DFT results

Within r2SCAN with HSE06 band edges, La on Al's site in Ga7AlAs8 in F-43m (an ordered alloy, in the growth that favours it most, with chemical potentials relative to the elements of -2.77 eV for La and -0.37 eV for Al) (remark: not converged with the cell's size; the defect may not keep this charge in a larger cell; not checked against measurements) is found to have a defect formation energy ΔH_D,q (q = +1, E_F = E_V) of 3.04 eV.
A Pb-for-Zn substitution in ordered Mg0.5Zn0.5O in Pmc21 (ordered phase of the alloy, optimal growth conditions for incorporation, chemical potentials of 0 eV (Pb) and -0.79 eV (Zn) relative to their elemental references) was studied in r2SCAN with HSE06 band edges (remark: the host itself is unstable; the chemical potentials are unsure; an unsure finite-size correction; not checked against measurements), where its defect formation energy ΔH_D,q (q = +2, E_F = E_V) equals -1.91 eV.
A Sc-for-Si substitution in Si2CN4 (silicon carbodiimide nitride) in Aea2 (μ_Sc − μ_Sc(elemental) = -4.75 eV, μ_Si − μ_Si(elemental) = -2.98 eV) was studied in r2SCAN with HSE06 band edges (remark: the host itself is unstable; the chemical potentials are unsure; not converged with the cell's size; not checked against measurements), where its defect formation energy ΔH_D,q (q = -1, E_F = E_V) equals 4.24 eV and its midgap formation energy equals 1.35 eV.
An Er-for-Al substitution in ordered Ga0.125Al0.875N in Cm (ordered alloy, 2a site coordinated by 4 N at an average distance of 1.90 Å, Δμ_Er = 0 eV and Δμ_Al = 0 eV relative to the elemental phases) was studied in r2SCAN with HSE06 band edges + a polaron self-interaction correction (remark: not converged with the cell's size; the guest's 4f shell is frozen; not checked against measurements), where its defect formation energy ΔH_D,q (q = +1, E_F = E_V) equals 0.85 eV.